Calculated properties

ωB97X-D3(BJ) gives gaseous PbBr3 (name: lead tribromide) a Pb Hirshfeld charge of 0.47 e, a Hirshfeld charge q(Br) per atom of -0.16 e, a Pb Hirshfeld spin population of 0.34 and a Hirshfeld spin density on each bromine atom of 0.22.
ωB97X-D3(BJ) gives gaseous PbF⁺ (singlet, cation of: lead monofluoride) a Pb Hirshfeld charge of 1.26 e and a F Hirshfeld charge of -0.26 e.
ωB97X-D3(BJ) predicts that gaseous PbI4 (name: lead tetraiodide) has a Pb Hirshfeld charge of 0.30 e and a Hirshfeld charge q(I) per atom of -0.08 e.
ωB97X-D3(BJ) gives gaseous PbS⁺ (doublet, cation of: lead monosulfide) a Pb Hirshfeld charge of 0.98 e, a S Hirshfeld charge of 0.02 e, a Pb Hirshfeld spin population of 0.08 and a S Hirshfeld spin population of 0.92.